Calculated properties

Crystal & Space group & Case & Method & Remark & Result \\
\hline
V$_2$Mg$_3$O$_5$ & C2/m, #12 & - & r²SCANh & - & formation energy -2.8 eV/atom \\
(01$\bar{1}$1)-oriented Al$_2$LaGe$_2$ surface & P$\bar{3}$m1, #164 & slab: large & DFT (r2SCAN) & - & adsorption energy of H by r2SCAN -0.54 eV \\
NiCoGe$_2$ & Pmn2$_1$, #31 & - & DFT (r2SCAN) & the magnetic order is undecided & net magnetic moment 0.0 μB/atom \\
NaSn2As3 & Cmc21 & - & r²SCAN+rVV10 & - & shear modulus 14 GPa; Young's modulus 34 GPa \\
SnAl$_2$InAu$_2$ & P4/nmm, #129 & - & DFT (r2SCAN) & - & net magnetic moment 0.0 μB/atom \\
GaTaSi & Cmcm, #63 & - & hybrid DFT (HSE06) & - & net magnetic moment 0.0 μB/atom \\
In$_2$Ca$_{10}$O$_{13}$ & P$\bar{1}$, #2 & - & r²SCANh & - & net magnetic moment 0.0 μB/atom \\
TiV$_2$O$_6$H$_2$ & Pnma, #62 & ion: Cu, by: interstitial, directions: 1 & a learned potential (on structures that it relaxed and DFT didn't) & - & migration barrier for interstitial Cu along the easiest path, by a learned potential 0.98 eV \\